Simulation summary

Within GGA-PBEsol, rutile TiO₂ with 2 Ti replaced by Ga and 1 oxygen vacancy in a supercell of 16 formula units (lowest-energy configuration found, relaxed to zero stress, space group Cm) (remark: not checked against measurements) is found to have a lowest zone-center optical phonon (47-atom cell, no LO-TO splitting) of 58 cm-1 and a highest zone-center optical phonon (47-atom cell, no LO-TO splitting) of 852 cm-1.

SrTiO₃ in the perovskite structure with 1 Y and 1 Al substituting for Sr and Ti, respectively, per 8 f.u. (SQS, no configurational averaging, zero stress, space group: P1) was studied in GGA-PBEsol (remark: not checked against measurements), where its lowest zone-center optical phonon (40-atom cell, no LO-TO splitting) equals 71 cm-1 and its highest zone-center optical phonon (40-atom cell, no LO-TO splitting) equals 810 cm-1.

MgO:Be (rock salt, 1 Be_Mg in 16 f.u.) (epitaxial (111) film, 0% in-plane biaxial strain, R3m symmetry) was studied in GGA-PBEsol (remark: not checked against measurements), where its lowest zone-center optical phonon (32-atom cell, no LO-TO splitting) equals 193 cm-1 and its highest zone-center optical phonon (32-atom cell, no LO-TO splitting) equals 686 cm-1.

Within GGA-PBEsol, a rutile TiO₂/HfO₂ (110) superlattice (alternating 2 and 1 cation layers, stress-free, space group P-1) (remark: not checked against measurements; the rutile cell can't hold a distortion that may lower it) is found to have a lowest zone-center optical phonon (36-atom cell, no LO-TO splitting) of 54 cm-1 and a highest zone-center optical phonon (36-atom cell, no LO-TO splitting) of 855 cm-1.

rutile TiO₂ with 2 Ti replaced by La and 1 by W in a supercell of 8 formula units (energetically preferred among sampled configurations, mechanically free, P1 structure) was studied in GGA-PBEsol (remark: not checked against measurements; the rutile cell is partly reconstructed), where its lowest zone-center optical phonon (24-atom cell, no LO-TO splitting) equals 72 cm-1 and its highest zone-center optical phonon (24-atom cell, no LO-TO splitting) equals 875 cm-1.

Within GGA-PBEsol, Zr-doped SrTiO₃ perovskite (3 Zr replacing Ti per 8 f.u.) (SQS, no configurational averaging, zero stress, space group: P1) (remark: not checked against measurements) is found to have a lowest zone-center optical phonon (40-atom cell, no LO-TO splitting) of 47 cm-1 and a highest zone-center optical phonon (40-atom cell, no LO-TO splitting) of 816 cm-1.

anatase TiO2 with 1 Be for Ti and 2 Ta for Ti in 8 formula units (lowest arrangement found, stress-free, space group P1) was studied in GGA-PBEsol (remark: not checked against measurements), where its lowest zone-center optical phonon (24-atom cell, no LO-TO splitting) equals 54 cm-1 and its highest zone-center optical phonon (24-atom cell, no LO-TO splitting) equals 918 cm-1.

Within GGA-PBEsol, perovskite CaTiO3 (stress-free, space group Pnma) (remark: not checked against measurements; its symmetry isn't settled) is found to have a lowest zone-center optical phonon (20-atom cell, no LO-TO splitting) of 8 cm-1 and a highest zone-center optical phonon (20-atom cell, no LO-TO splitting) of 797 cm-1.

anatase TiO2 with 4 Te for Ti in 8 formula units (one quasi-random cell, stress-free, space group P1) was studied in GGA-PBEsol (remark: not checked against measurements; the anatase cell is partly reconstructed; functionals give different forms of the anatase cell), where its lowest zone-center optical phonon (24-atom cell, no LO-TO splitting) equals 40 cm-1 and its highest zone-center optical phonon (24-atom cell, no LO-TO splitting) equals 864 cm-1.

Within GGA-PBEsol, Ruddlesden-Popper Sr₂TiO₄ with 1 Sr replaced by Ca per 4 formula units (stress-free, space group Cm) (remark: not checked against measurements) is found to have a lowest zone-center optical phonon (28-atom cell, no LO-TO splitting) of 68 cm-1 and a highest zone-center optical phonon (28-atom cell, no LO-TO splitting) of 818 cm-1.

Within GGA-PBEsol, rutile TiO2 with 1 Mg for Ti and 1 W for Ti in 8 formula units (lowest arrangement found, stress-free, space group P1) (remark: not checked against measurements) is found to have a lowest zone-center optical phonon (24-atom cell, no LO-TO splitting) of 55 cm-1 and a highest zone-center optical phonon (24-atom cell, no LO-TO splitting) of 874 cm-1.

rutile TiO2 with 1 N for O and 1 interstitial H in 8 formula units (lowest arrangement found, stress-free, space group Cm) was studied in GGA-PBEsol (remark: not checked against measurements; its symmetry isn't settled), where its lowest zone-center optical phonon (25-atom cell, no LO-TO splitting) equals 8 cm-1 and its highest zone-center optical phonon (25-atom cell, no LO-TO splitting) equals 3106 cm-1.

rutile TiO2 with 1 Bi for Ti and 1 F for O in 8 formula units (lowest arrangement found, stress-free, space group Cm) was studied in GGA-PBEsol (remark: not checked against measurements), where its lowest zone-center optical phonon (24-atom cell, no LO-TO splitting) equals 56 cm-1 and its highest zone-center optical phonon (24-atom cell, no LO-TO splitting) equals 812 cm-1.

Within GGA-PBEsol, the Ruddlesden-Popper phase Ba₂ZrO₄ (epitaxial (001) film, 0% in-plane biaxial strain, P42/ncm symmetry) (remark: not checked against measurements; functionals give different space groups) is found to have a lowest zone-center optical phonon (28-atom cell, no LO-TO splitting) of 31 cm-1 and a highest zone-center optical phonon (28-atom cell, no LO-TO splitting) of 771 cm-1.

rutile TiO2 ((001) film strained 25% of the way to the lattice of MoO2, space group I212121) was studied in GGA-PBEsol (remark: not checked against measurements; its symmetry isn't settled; a negative frequency is imaginary), where its lowest zone-center optical phonon (24-atom cell, no LO-TO splitting) equals -11 cm-1 and its highest zone-center optical phonon (24-atom cell, no LO-TO splitting) equals 778 cm-1.

TiO₂ in the anatase structure (epitaxial (001) film, -2% in-plane biaxial strain, I41/amd symmetry) was studied in GGA-PBEsol (remark: not checked against measurements), where its lowest zone-center optical phonon (24-atom cell, no LO-TO splitting) equals 56 cm-1 and its highest zone-center optical phonon (24-atom cell, no LO-TO splitting) equals 840 cm-1.

Within GGA-PBEsol, perovskite SrZrO3 ((001) film at -1% biaxial strain, space group P21/m) (remark: not checked against measurements) is found to have a lowest zone-center optical phonon (20-atom cell, no LO-TO splitting) of 94 cm-1 and a highest zone-center optical phonon (20-atom cell, no LO-TO splitting) of 788 cm-1.

Within GGA-PBEsol, perovskite SrTiO₃ with 1 W substituting for Ti and 1 Sr vacancy per 8 formula units (lowest arrangement found, stress-free, space group R3) (remark: not checked against measurements) is found to have a lowest zone-center optical phonon (39-atom cell, no LO-TO splitting) of 45 cm-1 and a highest zone-center optical phonon (39-atom cell, no LO-TO splitting) of 889 cm-1.

Ruddlesden-Popper Sr₄Ti₃O₁₀ with 1 Ti replaced by Sn per 2 formula units (unstressed C2/m structure) was studied in GGA-PBEsol (remark: not checked against measurements), where its lowest zone-center optical phonon (34-atom cell, no LO-TO splitting) equals 26 cm-1 and its highest zone-center optical phonon (34-atom cell, no LO-TO splitting) equals 800 cm-1.

anatase-phase TiO₂ with 1 Ba substituted for Ti and 2 H inserted interstitially in a cell of 8 formula units (energetically preferred among sampled configurations, mechanically free, P1 structure) was studied in GGA-PBEsol (remark: not checked against measurements; its symmetry isn't settled), where its lowest zone-center optical phonon (26-atom cell, no LO-TO splitting) equals 25 cm-1 and its highest zone-center optical phonon (26-atom cell, no LO-TO splitting) equals 3477 cm-1.

Within GGA-PBEsol, Ca-doped SrTiO₃ perovskite (4 Ca replacing Sr per 8 f.u.) (one quasi-random cell, (001) film at +3% biaxial strain, space group Pm) (remark: not checked against measurements; for one orientation of the dopants) is found to have a lowest zone-center optical phonon (40-atom cell, no LO-TO splitting) of 55 cm-1 and a highest zone-center optical phonon (40-atom cell, no LO-TO splitting) of 800 cm-1.

Within GGA-PBEsol, rutile TiO₂ with 2 Ti replaced by Al and 1 oxygen vacancy in a supercell of 16 formula units ((101) film, biaxial strain ε = +1%, minimum-energy configuration among those sampled, P1) (remark: not checked against measurements; the rutile cell can't hold a distortion that may lower it; for one orientation of the dopants) is found to have a lowest zone-center optical phonon (47-atom cell, no LO-TO splitting) of 72 cm-1 and a highest zone-center optical phonon (47-atom cell, no LO-TO splitting) of 874 cm-1.

a (100) superlattice of rutile TiO2 and SnO2 (5 and 1 cation planes in turn, stress-free, space group P2) was studied in GGA-PBEsol (remark: not checked against measurements; the rutile cell can't hold a distortion that may lower it), where its lowest zone-center optical phonon (36-atom cell, no LO-TO splitting) equals 66 cm-1 and its highest zone-center optical phonon (36-atom cell, no LO-TO splitting) equals 793 cm-1.

Within GGA-PBEsol, Ruddlesden-Popper Ca3Zr2O7 ((001) film at +2% biaxial strain, space group Cmc21) (remark: not checked against measurements) is found to have a lowest zone-center optical phonon (24-atom cell, no LO-TO splitting) of 85 cm-1 and a highest zone-center optical phonon (24-atom cell, no LO-TO splitting) of 718 cm-1.

Ruddlesden-Popper Sr₂TiO₄ with 4 Sr replaced by Ca per 4 formula units (lowest-energy configuration found, relaxed to zero stress, space group P-421m) was studied in GGA-PBEsol (remark: not checked against measurements), where its lowest zone-center optical phonon (28-atom cell, no LO-TO splitting) equals 66 cm-1 and its highest zone-center optical phonon (28-atom cell, no LO-TO splitting) equals 814 cm-1.

Within GGA-PBEsol, Ba-doped SrTiO₃ perovskite (1 Ba replacing Sr per 4 f.u.) ((111)-oriented Pm film, misfit strain u_m = 0%) (remark: not checked against measurements; for one orientation of the dopants) is found to have a lowest zone-center optical phonon (20-atom cell, no LO-TO splitting) of 36 cm-1 and a highest zone-center optical phonon (20-atom cell, no LO-TO splitting) of 814 cm-1.

Zr-doped SrTiO₃ perovskite (1 Zr replacing Ti per 4 f.u.) (biaxially strained (111) film, ε = 0%, space group P1) was studied in GGA-PBEsol (remark: not checked against measurements; for one orientation of the dopants), where its lowest zone-center optical phonon (20-atom cell, no LO-TO splitting) equals 40 cm-1 and its highest zone-center optical phonon (20-atom cell, no LO-TO splitting) equals 816 cm-1.

Within GGA-PBEsol, anatase TiO₂:Nd,Ta (1 Nd and 1 Ta at Ti sites, 8-formula-unit cell) (energetically preferred among sampled configurations, mechanically free, P1 structure) (remark: not checked against measurements) is found to have a lowest zone-center optical phonon (24-atom cell, no LO-TO splitting) of 43 cm-1 and a highest zone-center optical phonon (24-atom cell, no LO-TO splitting) of 914 cm-1.

Within GGA-PBEsol, perovskite SrTiO3 ((111) film at 0% biaxial strain, space group Cc) (remark: not checked against measurements; its symmetry isn't settled) is found to have a lowest zone-center optical phonon (20-atom cell, no LO-TO splitting) of 23 cm-1 and a highest zone-center optical phonon (20-atom cell, no LO-TO splitting) of 823 cm-1.

Within GGA-PBEsol, rutile TiO2 with 4 Al for Ti and 2 O vacancies in 8 formula units (lowest arrangement found, stress-free, space group P1) (remark: not checked against measurements; the rutile cell is probably only metastable) is found to have a lowest zone-center optical phonon (22-atom cell, no LO-TO splitting) of 112 cm-1 and a highest zone-center optical phonon (22-atom cell, no LO-TO splitting) of 846 cm-1.

the Ruddlesden-Popper phase Ca₂HfO₄ ((001) film, in-plane strain ε_xx = ε_yy = -2%, space group Pbca) was studied in GGA-PBEsol (remark: not checked against measurements), where its lowest zone-center optical phonon (28-atom cell, no LO-TO splitting) equals 66 cm-1 and its highest zone-center optical phonon (28-atom cell, no LO-TO splitting) equals 799 cm-1.

Within GGA-PBEsol, a rutile TiO₂ supercell (8 formula units) with 1 Hf substituting for Ti (unstressed C2/m structure) (remark: not checked against measurements) is found to have a lowest zone-center optical phonon (24-atom cell, no LO-TO splitting) of 43 cm-1 and a highest zone-center optical phonon (24-atom cell, no LO-TO splitting) of 807 cm-1.